Computed values

Task: estimate the DD-PBE0 on HSE06 geometries result for a Hf–vacancy defect pair (HfSi–VO) in alpha-quartz silica (space group P3221) (charge -1, spin 1/2, about C1 symmetry, nucleus: O with 2 Si at 1.59 to 1.68 Å, 3.87 Å from the atom with the most spin) (remark: a lower, rearranged state exists).
Answer: ¹⁷O Fermi contact term -8.30 MHz, ¹⁷O axial hyperfine parameter b with A∥ = a + 2b -2.53 MHz, quadrupolar coupling constant χ of oxygen-17 -4.96 MHz and spin density integrated over the atom's Voronoi cell 0.022 electrons

Q: What does r2SCAN on HSE06 geometries give for interstitial Fe (Fe_i) in monoclinic hafnium oxide (space group P21/c) (charge +3, spin 3/2, about Ci symmetry, nucleus: O with 3 Hf at 2.07 to 2.08 Å, 3.63 Å from the atom with the most spin, mean of 2 alike) (remark: in a test radical the isotropic part was over 25% off the all-electron value)?
A: The ¹⁷O Fermi contact term is -0.66 MHz and the ¹⁷O axial hyperfine parameter b with A∥ = a + 2b is -0.52 MHz.

Task: estimate the PBEsol on HSE06 geometries result for a missing Zn atom (VZn) in IGZO (space group P2/m) (Ga and Zn ordered in rows, charge +1, spin 1/2, about C1 symmetry, nucleus: O with 1 O at 1.32 Å, 1 Ga at 2.03 Å and 1 Zn at 2.18 Å, 1.32 Å from the atom with the most spin) (remark: the state is in doubt).
Answer: ¹⁷O Fermi contact term -20.6 MHz, ¹⁷O axial hyperfine parameter b with A∥ = a + 2b -55.1 MHz, quadrupolar coupling constant χ of oxygen-17 -12.7 MHz and spin density integrated over the atom's Voronoi cell 0.322 electrons

Q: What does DFT-HSE06 give for Zn on Al's site in α-Al2O3 (space group R-3c) (charge +1, spin 1, about C3 symmetry, nucleus: O with 3 Al at 1.85 to 1.96 Å and 1 Zn at 1.93 Å, 2.71 Å from the atom with the most spin, mean of 3 alike)?
A: The ¹⁷O Fermi contact term is -9.58 MHz, the ¹⁷O axial hyperfine parameter b with A∥ = a + 2b is -13.3 MHz, the quadrupolar coupling constant χ of oxygen-17 is -4.29 MHz, the η is 0.73, the spin density integrated over the atom's Voronoi cell is 0.152 electrons and the s contribution to the site's PAW-sphere spin magnetisation is 0.004 electrons.